Computed values

Task: estimate the r²SCAN result for the (102) surface of tetragonal Ga6NiCe (P4/mmm) (terminated by Ga over 2 Ga).
Answer: moment within spheres of topmost atoms (Ce) 0.96 μB